{"formula": "Zn₄SSe₂Te", "sg": "No. 121", "case": "under uniaxial strain of -3% in the [001] direction, other dimensions fixed", "xc": "DFT (r2SCAN)", "energy relative to the unstrained cell [meV/atom]": 5.883, "uniaxial stress, positive in tension [GPa]": -2.741}
{"formula": "chalcopyrite magnesium silicon arsenide", "case": "+3% (001) biaxial strain, out-of-plane dimension fixed", "xc": "DFT (PBEsol)", "energy relative to the unstrained cell [meV/atom]": 17.70, "mean in-plane stress, positive in tension [GPa]": 3.808}
{"formula": "cesium bismuth fluoride CsBi₂F₇", "sg": "No. 65", "case": "uniaxially strained by +1.5% along [001]", "xc": "PET-MAD-S 1.6 (machine-learned potential)", "energy relative to the unstrained cell [meV/atom]": 1.711, "uniaxial stress, positive in tension [GPa]": 1.903}
{"formula": "Ga2Al3As3Sb2", "sg": "Imm2", "case": "+3% biaxial strain in the (001) plane, other dimensions held", "xc": "MACE-MPA-0+D3(BJ) (machine-learned potential)", "energy relative to the unstrained cell [meV/atom]": 18.71, "mean in-plane stress, positive in tension [GPa]": 3.727}
{"formula": "stibnite Sb2S3", "sg": "Pnma", "case": "+2% uniaxial strain along [001]", "xc": "DFT (LDA)", "energy relative to the unstrained cell [meV/atom]": 1.501, "uniaxial stress, positive in tension [GPa]": 1.012}
{"formula": "B₂PAs", "sg": "No. 26", "case": "under biaxial strain of +2.4% in the (001) plane", "xc": "PBEsol+D3(BJ)", "energy relative to the unstrained cell [meV/atom]": 18.43, "mean in-plane stress, positive in tension [GPa]": 9.649}
{"formula": "GaAl3N4", "sg": "P-4m2", "case": "+2% biaxial strain in the (100) plane", "xc": "DFT (r2SCAN)", "energy relative to the unstrained cell [meV/atom]": 11.91, "mean in-plane stress, positive in tension [GPa]": 8.959}
{"formula": "Ge2Si", "sg": "P3m1", "case": "-2.25% biaxial strain in the (0001) plane, other dimensions held", "xc": "DFT (PBEsol)", "energy relative to the unstrained cell [meV/atom]": 14.48, "mean in-plane stress, positive in tension [GPa]": -4.972}
{"formula": "tetragonal perovskite strontium hafnate", "case": "under biaxial strain of +1.5% in the (100) plane", "xc": "PET-OMat-S (machine-learned potential)", "energy relative to the unstrained cell [meV/atom]": 6.200, "mean in-plane stress, positive in tension [GPa]": 4.645}
{"formula": "SrO2", "sg": "Cmcm", "case": "+0.75% uniaxial strain along [001]", "xc": "r2SCAN+D3(BJ)", "energy relative to the unstrained cell [meV/atom]": 0.477, "uniaxial stress, positive in tension [GPa]": 1.184}
{"formula": "zinc germanium phosphide", "sg": "No. 115", "case": "under biaxial strain of +3% in the (001) plane", "xc": "DFT (PBEsol)", "energy relative to the unstrained cell [meV/atom]": 12.92, "mean in-plane stress, positive in tension [GPa]": 3.538}
{"formula": "NiAs-type SnCu", "sg": "P63/mmc", "case": "+2% biaxial strain in the (0001) plane", "xc": "hybrid DFT (HSE06)", "remark": "doubtful", "energy relative to the unstrained cell [meV/atom]": 8.390}